Simulation summary

According to DFT (LDA), Zr3Fe2Cu (P4/mmm) has a DOS within ~0.2 eV of E_F of 0.747 states/eV per atom.
According to DFT (r2SCAN), YTi2As3 (I4/mmm) has a DOS within ~0.2 eV of E_F of 0.751 states/eV per atom.
At the hybrid DFT (HSE06) level, LaMnNP (P4/nmm) (+3% biaxial strain in the (001) plane, other dimensions held) shows a DOS within ~0.2 eV of E_F of 0.082 states/eV per atom, a spin polarization near E_F of 42.51 % and a max. atomic spin moment m_s of 2.150 Bohr magnetons.
At the DFT (r2SCAN) level, La2Co (R-3m) (at the lattice parameters of La2Rh) shows a DOS within ~0.2 eV of E_F of 1.043 states/eV per atom and a mean magnitude of the group velocity on the Fermi surface of 3.477 10⁵ m/s.